DFT results

[harmonic transition-state theory on RPBE//rev-vdW-DF2] surface reaction Ru(PF₃)₃_ads → Ru(PF₃)₂_ads + PF₃_ads over Ru(0001) (remark: a ligand is bound by another atom than usual; an earlier saddle may be higher): log10 of the backward rate constant in s⁻¹ (300 °C, per site at unit coverages) = 7.6